DFT results

## beta-cobalt, substitutional Zr atom, substituted fraction x = 1/27
WC results
remark: doubtful
total magnetization of the cell: 38.11 Bohr magnetons

## Mn2GeO4, (010) film, about 14 Å thick
DFT-PBEsol results
remark: not the ground state
total magnetic moment per atom: 1.42 μB per atom

## rhombohedral CaIrGaAl (R3m), neutral Al vacancy, 52-atom host supercell, chemical potentials taken from the elemental phases
DFT-PBEsol results
formation energy E_f: 2.36 eV

## tetragonal Rb2CaMgSb2 (P-4m2), neutral Rb-on-Ca antisite defect, supercell size: 24 atoms
DFT-PBEsol results
theoretical maximum gap around the Fermi energy: 0.839 eV
theoretical occupied-unoccupied gap: 0.000 eV